First-principles data

Calculations on IrOF4 [C2/c] with HSE06+D3 yield a formation energy per atom of -1.1 eV atom⁻¹.

With DFT (r2SCAN), we obtain for lead bismuth oxybromide [P4/mmm] a r2SCAN-calculated ε_inf of 5.83.

Calculations on bismuth oxysulfide [R-3] with r2SCAN+D4 yield a formation energy per atom of -1.1 eV atom⁻¹.

Calculations on In2NaCsTe4 [P4/nbm] with r2SCAN+rVV10 yield a mass density of 5.29 g/cc, an energy relative to competing phases of 30 meV atom⁻¹ and an energy of cohesion of 2.95 eV atom⁻¹.

With DFT (r2SCAN), we obtain for Zn3Hf [Pm-3m] a formation energy per atom of -0.2 eV atom⁻¹.

Calculations on α-spodumene (AlLiSi2O6) with DFT (r2SCAN) yield a mass density of 3.17 g/cc, an energy relative to competing phases of 7 meV atom⁻¹ and an energy of cohesion of 6.18 eV atom⁻¹. In experiments on it, the density is 3.19 g/cm³ (spodumene, single crystal, 298 K).

Calculations on Cs3RbSe2 [Pmc21] with r2SCAN+rVV10 yield a mass density of 4.28 g/cc, an energy relative to competing phases of 2 meV atom⁻¹ and an energy of cohesion of 2.74 eV atom⁻¹.

With DFT (PBE), we obtain for potassium thioantimonate [Cmc2_1] a mass density of 2.48 g/cc, an energy relative to competing phases of -18 meV atom⁻¹ and an energy of cohesion of 3.09 eV atom⁻¹.